DFT results

Task: estimate the DFT-r2SCAN result for As on Ge's site in diamond-cubic Ge in Fd-3m (at the measured lattice, charge +1) (remark: such values missed their lab check; one k-point can split like atoms by about 0.3 eV).
Answer: initial-state E$_B$(defective) − E$_B$(pristine) for Ge 2p, averaged over 4 atoms 2.5 Å from the defect center 0.60 eV and initial-state E$_B$(defective) − E$_B$(pristine) for Ge 2p, averaged over 12 atoms 4.0 Å from the defect center 0.24 eV